Calculated properties

Within r²SCAN, an O atom (bonded to 2 Ga; to 1 In and 2 Ga without the defect; 1.55 Å from the defect) at interstitial H (charge -1; as a hydroxyl; nearest metals Ga at 2.3 Å, Zn at 2.5 Å, Ga at 2.7 Å, Ga at 2.8 Å and Zn at 3.0 Å) in amorphous InGaZnO4 with a low mass density of 4.75 g cm⁻³ (remark: not checked against measurements; a learned potential made the glass; it may ionize in a larger cell; metals trap two of the electrons, and in HSE06 such forms are almost never as stable as charge +1; includes a lasting rearrangement of the glass; without the cell's charged background, about 0.2 eV higher per unit of positive charge; with the core hole its sign may differ) is found to have an O 1s XPS binding energy shift (initial-state approximation) referenced to the mean of all O sites in the defect-free film of -0.54 eV and an O 1s BE shift (initial state only, same atom, defective minus pristine) of -0.69 eV.